Computed values

r2SCAN meta-GGA predicts that an H atom (of a hydroxyl; nearest O at 0.980 and 1.81 Å; its O has Ga at 1.87 Å (which has 4 O), Zn at 2.09 Å (5 O), Ga at 2.29 Å (5 O)) at interstitial H (charge -1; as a hydroxyl; nearest metals Ga at 2.3 Å, Ga at 2.3 Å, Zn at 2.4 Å, Zn at 2.5 Å and In at 3.2 Å) in InGaZnO4 (amorphous, quench rate = 270 K/ps) (remark: such values missed their lab check, which had only other elements; a learned potential made the glass; metals trap two of the electrons, and in HSE06 such forms are almost never as stable as charge +1; includes a lasting rearrangement of the glass) has a quadrupole coupling C_Q of ²H of 0.244 MHz and a field-gradient asymmetry η of 0.07.